DFT results

r2SCAN gives Al2Zn3S6 (space group #5) a calculated density of 3.27 g/cm3, a decomposition energy (negative if stable) of 20 meV atom⁻¹ and an atomisation energy per atom of 3.77 eV per atom.

r²SCAN+D4 gives orthorhombic silicon(IV) sulfide a calculated density of 2.07 g/cm3 and a decomposition energy (negative if stable) of -453 meV atom⁻¹. When it is measured, the density is 2020 kg/m³ (298 K).

r2SCAN predicts that Be4CdPo4Te (space group I-4) has a calculated density of 6.87 g/cm3, a decomposition energy (negative if stable) of 30 meV atom⁻¹ and an atomisation energy per atom of 2.94 eV per atom.

r2SCAN gives Ba2KPCl2 (space group #194) a calculated density of 3.31 g/cm3, a decomposition energy (negative if stable) of 21 meV atom⁻¹ and an atomisation energy per atom of 3.86 eV per atom.

PBEsol gives NbScN2 (space group #166) a calculated density of 6.46 g/cm3 and a density of states at the Fermi level of 0.36 per eV per atom.

r2SCAN gives Al5Sr4SiAsO12 (space group #82) a calculated density of 3.24 g/cm3, a decomposition energy (negative if stable) of 22 meV atom⁻¹ and an atomisation energy per atom of 6.00 eV per atom.

r²SCAN+rVV10 gives HgBaTe2 (space group #29) a calculated density of 6.58 g/cm3, a decomposition energy (negative if stable) of 35 meV atom⁻¹ and an atomisation energy per atom of 3.10 eV per atom.

r2SCAN gives SnIrHfLi (space group #216) a calculated density of 12.43 g/cm3 and an atomisation energy per atom of 5.39 eV per atom.